First-principles data

Q: What does r²SCAN give for substitutional S on W sites at the (114)[1-10] symmetric tilt grain boundary of C11b-WSi2 (replacing tungsten 1.5 Å from the grain-boundary plane, one solute atom for every 0.82 nm²) (remark: not checked against measurements; the solute relaxes over 1 Å off that site)?
A: The segregation energy from a substitutional site in bulk WSi2 (negative if bound) is -1.80 eV.

Task: estimate the r²SCAN result for Si substituting for W at the coincidence interface of tetragonal WSi2(110) with N-terminated TiN(111) (one antisite atom per 0.71 nm², matched at 4:9 surface cells, rotated by 0.2°, TiN strained by 1.2% and 0.4%) (remark: not checked against measurements; an idealized interface, with no sites tried inside the TiN; the antisite atom relaxes over 1 Å off that site).
Answer: segregation energy from a substitutional site in bulk WSi2 (negative if bound) (most stable site) -5.47 eV